Calculated properties

Q: What does unimolecular rate theory on PBE0-D3(BJ) give for gaseous CH2CNH (10 Pa in 100 Pa of N2) (remark: the same calculation in ωB97M-V missed its lab check on main-group rates; faster routes may be missing)?
A: The upper-limit log10 k_tot (k_tot in s⁻¹), single-step unimolecular dissociation, all channels, 100 °C is -26.2, the upper-limit log10 k_tot (k_tot in s⁻¹), single-step unimolecular dissociation, all channels, 200 °C is -17.8, the upper-limit log10 k_tot (k_tot in s⁻¹), single-step unimolecular dissociation, all channels, 300 °C is -12.4, the upper-limit log10 k_tot (k_tot in s⁻¹), single-step unimolecular dissociation, all channels, 400 °C is -8.6 and the temperature where the upper bound to the summed rate of one-step unimolecular decomposition pathways equals 0.01 s⁻¹ is 715 °C.

Task: estimate the transition-state theory on rev-vdW-DF2//r2SCAN+rVV10 result for the ligand transfer O* + NbF5 → O-NbF4* + F*, which hands F to a top Zn atom (originally bonded to 3 O) on bare wz-ZnO(10-10) (1.34 nm² cell) (remark: not checked against measurements; a higher saddle may lie on the way).
Answer: common logarithm of the elementary-step rate constant in s⁻¹ at 150 °C, referenced to the adsorbed state 6.9, common logarithm of the elementary-step rate constant in s⁻¹ at 250 °C, referenced to the adsorbed state 8.1 and common logarithm of the elementary-step rate constant in s⁻¹ at 350 °C, referenced to the adsorbed state 8.9

Task: estimate the DFT (r2SCAN) result for an In atom (bonded to 5 O; to 6 O without the defect; 2.46 Å from the defect) at interstitial H (charge -1; as H on metal; nearest metals In at 1.9 Å, In at 2.2 Å, In at 2.5 Å, In at 3.4 Å and In at 3.6 Å) in amorphous In-Ga-Zn oxide (In:Ga:Zn = 10:1:1) (remark: such values missed their lab check, which had only other elements; a learned potential made the glass; usually not the lowest form at this charge; includes a lasting rearrangement of the glass).
Answer: nuclear quadrupole interaction constant C_Q(¹¹⁵In) -117 MHz and η (EFG) 0.33

Q: What does r2SCAN-D4//ωB97X-D3(BJ) give for the gas-phase dissociative ionization e⁻ + TaCl4(O2CH) → TaCl4⁺ + O2CH + 2 e⁻ (remark: not checked against measurements)?
A: The thermochemical threshold E_th(0 K) is 11.11 eV.

Task: estimate the ωB97M-V//ωB97X-D3(BJ) result for gaseous GaCl2(OPh) (name: dichloro(phenoxo)gallium).
Answer: C 2p contribution to the hole orbital after ionisation without geometry relaxation 81 %, O 2p contribution to the hole orbital after ionisation without geometry relaxation 15 % and RMS radius of the vertically ionized orbital 2.0 Å

Task: estimate the ωB97M-V//PBE0-D3(BJ) result for the gas-phase reaction Y(SMe)3 → Y(SMe)2 + SMe (remark: not checked against measurements).
Answer: BDE at 298 K 376.4 kJ mol⁻¹, ΔG_r at 298 K and 1 bar 325 kJ mol⁻¹, ΔG_r at 500 K and 1 bar 287 kJ mol⁻¹ and ΔG_r at 700 K and 1 bar 248 kJ mol⁻¹

Q: What does ωB97M(2) with measured sublimation enthalpies and rev-vdW-DF2's formation energy of the solid give for the reaction Mo(N(CH3)2)4(g) + 2 SiH3N(CH3)2(g) → MoSi2(s) + 6 CH3NCH2(g) + 6 H2(g) (remark: the same calculation in ωB97M-V missed its lab check)?
A: The reaction enthalpy at 298 K is 3.37 eV.

Task: estimate the DFT (LDA) result for polar orthorhombic (Pca21) ZrO2 with Se on 1.56% of the anion sites (stress-free, Zr32O63Se cell, single domain, axis 1 the long one and 3 along the polarization as counted from fluorite) (remark: not checked against measurements).
Answer: piezoelectric strain constant d33 -3.7 pm/V, piezoelectric strain constant d31 -0.7 pm/V, piezoelectric strain constant d32 -3.0 pm/V, piezoelectric strain constant d15 -2.2 pm/V, piezoelectric strain constant d24 9.6 pm/V and thin-film piezoelectric coefficient d33,f along c, substrate-clamped -5.00 pm/V

Q: What does DFT (r2SCAN) give for an O atom (bonded to 1 In and 3 Zn; 3.61 Å from the defect) (the higher in shift of 2 such) at an O vacancy holding two H (charge +2; as one H on metal and a hydroxyl; the missing O was bonded to 1 In and 3 Zn; nearest metals Zn at 2.0 Å, Zn at 2.3 Å, Zn at 2.4 Å, In at 2.4 Å and Zn at 3.2 Å) in indium zinc oxide (amorphous, 1 In per 3 Zn) (remark: not checked against measurements; a learned potential made the glass; without the cell's charged background, about 0.2 eV higher per unit of positive charge; with the core hole its sign may differ)?
A: The initial-state O 1s binding energy relative to the average for oxygen in the defect-free film is 0.29 eV and the change in the atom's initial-state O 1s binding energy on introducing the defect is 0.14 eV.

Q: What does r2SCAN+rVV10 give for the band of the symmetric Mo-Cl stretch of Cl bonded to Mo (one mode per cell) at the reacting site before the step O-MoCl4* + NH3 → O-MoCl3(NH2)* + HCl (earlier: MoCl5 binds at O-H and loses Cl as HCl) on (101) surface of α-cristobalite SiO2 with 4.9 Q³ silanols/nm² (1.6 nm² cell) (remark: such values missed their lab check in r2SCAN+rVV10)?
A: The harmonic normal-mode frequency is 402 cm⁻¹.

Q: What does RPBE//rev-vdW-DF2 give for CH2C(CH2)CH2O on Ru(10-11) (remark: the same calculation in rev-vdW-DF2 missed its lab check)?
A: The E_f [CH4(g)/H2O(g)/H2(g) reference] is 4.59 eV.

Q: What does ωB97M-V//r2SCAN+rVV10 give for TiCl4 on anatase TiO2(101) with a fluorinated surface of 5.2 terminal F and 5.2 bridging F per nm² (coverage 0.86 per nm², intact) (remark: not checked against measurements)?
A: The adsorbate binding energy E_b (more negative = stronger binding) is -0.40 eV.